Computed values

orthorhombic TbPdSn (space group Pnma, orthorhombic), (101) face by r2SCAN => adsorption energy of the undissociated H<sub>2</sub>S molecule with the r²SCAN meta-GGA -0.89 eV
Tb5Pd2Sb (space group I4/mcm), (001) surface by r2SCAN => adsorption energy of the undissociated H<sub>2</sub>S molecule with the r²SCAN meta-GGA -0.85 eV